Calculated properties

compound & symmetry & system & functional & remark & result \\
\hline
BaCaW$_2$O$_8$ (barium calcium tungsten oxide) & No. 82 & - & optB86b-vdW & doubtful: it includes the strain energy of another functional's geometry & E$_{form}$ -2.79 eV per atom \\
TiTaSi$_4$ (titanium tantalum silicide) & No. 38 & neutral vacant titanium site ($\mathrm{Va_{Ti}}$), 30-atom cell & r2SCAN & - & DOS near E$_F$ (about ±0.4 eV) 0.291 states/eV per atom \\
Na$_4$PdPtAs$_4$ (sodium palladium platinum arsenide) & No. 12 & - & r2SCAN & - & DOS near E$_F$ (about ±0.4 eV) 0.159 states/eV per atom \\
Ta2AsP & Imm2 & (010) surface, 8.6 Å film & PBE & - & γ$_{surf}$ 2.55 J/m^2 \\
InGaZnO$_4$ (indium gallium zinc oxide) & No. 160 & fluorine substituting for oxygen ($\mathrm{F_{O}}$) (next to 1 Ga and 3 In), 1 in 16 & PBE & - & lattice parameter a 3.371 angstrom; lattice parameter c 26.55 angstrom; average distance from the impurity site to the 4 nearest atoms 2.315 angstrom; relative change in mean atomic volume 2.134 % \\
ordered Hg$_{0.5}$Zn$_{0.5}$Se (11-20) & No. 156 & 6.3 Å film & PBE & - & calculated E$_{gap}$ 1.43 eV \\
Al$_4$PAs$_2$Sb & No. 160 & germanium substituting for antimony ($\mathrm{Ge_{Sb}}$), 1 in 4 & PBE+D3(BJ) & doubtful: the moment doesn't fit the electron count, so bands are partly filled on this k-mesh & net spin magnetisation per cell 0.555 μB; maximum spin magnetic moment on a single atom 0.043 μB \\
hcp Zn (0001) & No. 194 & 4.9 Å film & PBE+D3(BJ) & - & DOS near E$_F$ (about ±0.2 eV) 0.288 states/eV per atom \\
Au$_2$InGa$_2$ intermetallic & - & (0001) slab, about 13 Å thick (on the ordered crystal's own axes), with Ge for the outermost Ga & LDA & - & DOS near E$_F$ (about ±0.2 eV) 0.450 states/eV per atom \\
Ga$_5$AlP$_6$ (gallium aluminum phosphide) & No. 8 & - & PET-MAD-S 1.6 (machine-learned potential) & - & E$_{form}$ -0.56 eV per atom \\
MgZnSn2O6 & R3 & - & rigid-ion Morse (force field) & - & incompressibility 149 GPa \\
ordered In$_{0.5}$Ga$_{0.5}$Se & No. 160 & 2D form, 4 layers & LDA & - & m$_h$* (harmonic average over directions) 1.205 m₀ \\